DFT results

compound  space group  case  method  remark  result
gas-phase protolysis Ti(N(CH3)2)4 + CH3CH(CH3)OH → Ti(CH3CH(CH3)O)(N(CH3)2)3 + HN(CH3)2  -  -  ωB97M-V//ωB97X-D3(BJ)  this method missed its lab check on activation energies  enthalpy of the singlet transition state relative to the separated reactants at 298 K -12.9 kJ mol⁻¹
hydrolysis of the Si-O bond of a Si(CH₂CH₂CF₃)(CH₃)₂-OSiH₃ model cluster (silylated oxide or low-k film) under acidic attack by H₃O⁺ in aqueous solution  -  associative pathway, 3 additional explicit waters, etchant concentration 1 mol/L  ωB97M-V/SMD//B3LYP-D4  this method missed its lab check; in ωB97M-V/SMD it lies below a neighboring minimum, so is no barrier from that side; probably too high, as the hydronium must stay beside the bond  Gibbs energy of the Si–O cleavage transition state (TS2) at 25 °C measured from the reactants at infinite separation 92.7 kJ mol⁻¹
Ca/Nb co-substituted GaN in the layered hexagonal phase, kept flat, with cation-site fractions of 25% and 12.5%, respectively  -  fully relaxed, single Ga₃₀Ca₁₂Nb₆N₄₈ SQS  HSE06 on r²SCAN+rVV10 geometries  not checked against measurements  valence-band maximum relative to that of the wurtzite phase, aligned at the anions -0.14 eV; conduction-band offset relative to the wurtzite phase, aligned at the anions -0.42 eV
(0001)-oriented β-Si₃N₄ with 6.0 OH and 6.0 NH surface species per nm²  -  band of the symmetric Hf-Cl stretch of Cl bonded to Hf (one mode per cell) at the reacting site after the step O-H* + HfCl4 → O-HfCl3* + HCl, cell covering 1.5 square nanometres  HSE06-D3(BJ)  not checked against measurements; the product may have lower forms; less sure, as it couples to atoms that were held  infrared band strength per cell for out-of-plane polarisation 8.6 km/mol
V_O in a-Ga-Zn-O (Ga:Zn = 2:1)  -  O site with 2 Ga + 1 Zn neighbours, averaged over 16 sites  HSE  a learned potential made the glass; not checked against measurements  lowest vacancy hopping barrier for a single hop in the +2 charge state 0.88 eV
the gas-phase oxidative addition Pt(CH3)2 + H2S → PtH(CH3)2(SH)  -  -  PW6B95-D3(BJ)//ωB97X-D3(BJ)  the same calculation in ωB97M-V missed its lab check on activation energies  enthalpy of the singlet transition state relative to the separated reactants at 298 K -36.9 kJ mol⁻¹
amorphous In-Ga-Zn oxide (In:Ga:Zn = 1:4:1)  -  O atom (bonded to 1 In and 2 Ga at 1.86 to 2.11 Å), defect-free, quenched sample 7  HSE06 on r²SCAN geometries  such values missed their lab check; a learned potential made the glass  ¹⁷O quadrupole coupling constant (C_Q) 5.79 MHz
tetragonal O₃SrTi  I4/mcm, tetragonal  Ag_Ti, charge -1, spin 1, about C1 symmetry, nucleus: Ti with 6 O at 1.84 to 2.06 Å, 3.9 Å from the atom with the most spin, mean of 3 alike  HSE  not checked against measurements; some of the distortion may be the host's own  e²qQ/h of ⁴⁷Ti -15.3 MHz; EFG asymmetry (Vxx − Vyy)/Vzz 0.26
Si  Fd-3m, cubic  ordered substitutional alloy with Se occupying 1/16 of the Si sites, cell formula Si₁₅Se, SG R3m, charge 0  r²SCAN  a metastable form, as the cell has a lower one with no load  mean lattice parameter ⟨a⟩ (host-cell basis) 5.459 Å; average lattice angle α of the host cell 89.36 deg; average angle β of the host's unit cell 89.36 deg; mean interaxial angle γ of the host cell 89.36 deg
cubic NiSi₂  Fm-3m, cubic  W diffusion via vacancies, substitutional on the Ni site, paired with a Ni vacancy, chemical potentials limited by the elemental phases or spontaneous vacancy formation, competing compounds neglected  RPBE on r²SCAN geometries  the same calculation in r2SCAN missed its lab check; diffusion in real samples may be far faster  diffusion activation energy at the equilibrium vacancy concentration under Ni-rich conditions 5.03 eV; diffusion activation energy at the equilibrium vacancy concentration under Si-rich conditions 4.09 eV
ferroelectric t-PbZr₀.₅Ti₀.₅O₃(001) (P4mm) between (001)-oriented iridium plates with no voltage across them  -  16 cation planes thick, ending in (Zr,Ti)O2 below and PbO above, ordered alloy, fcc Ir strained to fit the film, abrupt single-domain model, polarized toward the top interface, at the interface that the polarization points toward  r²SCAN+rVV10  not checked against measurements  interfacial Pb–Ir contact density (Pb in the film, Ir in the electrode) 6.3 per nm²; length of the shortest contact between lead in the film and iridium in the electrode 2.71 Å; average contact length d_avg from lead in the film to iridium in the electrode 2.71 Å
the reaction Co(acac)3* → Co(CH3C(O)CHC(CH2)O)(acac)2* + H* on Co/Si-terminated CoSi(100) precovered with 20.5 Co per nm²  -  1.56 nm² cell, acac: acetylacetonate  RPBE//rev-vdW-DF2  may include the slab's own magnetism  Ea,app (from the gas-phase reactant) 1.46 eV; change in transition-state energy from the clean surface, with both energies relative to the gas -0.34 eV
intermediate of the gas-phase protolysis TaI5 + HN(CH3)2 → Ta(N(CH3)2)I4 + HI  -  singlet spin state, no reacting bonds other than H–N (old) and Ta–N (new)  PW6B95-D3(BJ)//ωB97X-D3(BJ)  not checked against measurements  H − H(separated reactants) at 298 K 11.6 kJ mol⁻¹
Ge(001)–Al₂O₃ interface  -  O atom (bonded to 1 Al at 1.86 Å and 2 Ge at 1.91 to 1.93 Å; 4.2 Å from the defect's centre; 0.6 Å into the amorphous Al2O3 from the interface) at a Ge dangling bond (backed by three Ge) with N in place of the Ge (charge -2; 1.2 Å into the Ge from the interface) in a stack  HSE06 ΔSCF  atoms' shifts narrowly missed their lab check; one small model of the interface  O 1s core-electron binding energy shift (ΔCEBE), zeroed at the interior average of the amorphous Al₂O₃ film without the defect 0.19 eV
alpha-quartz SiO2  P3221  Al on Si's site next to Zr on Si's site, in its lowest form at each charge  HSE  the pair may not be bound; not checked against measurements  acceptor level (0/−) above Ev 1.57 eV; d(ET − EV)/dp, 0/-1 level 31 meV/GPa; shift per unit pressure of the (0/-1) trap depth measured from the conduction band edge, EC − ET 74 meV/GPa
CH₃N* → CH₂N* + H* on Al/Ru-terminated RuAl(110)  -  -  harmonic transition-state theory on RPBE//rev-vdW-DF2  -  base-10 logarithm of the forward reaction rate constant in s⁻¹ at 200 °C 9.1; base-10 logarithm of the forward reaction rate constant in s⁻¹ at 300 °C 9.7; base-10 logarithm of the forward reaction rate constant in s⁻¹ at 400 °C 10.1; log₁₀(k_−1/s⁻¹), reverse step, per site with θ = 1 for each reacting adsorbate, T = 300 °C 8.2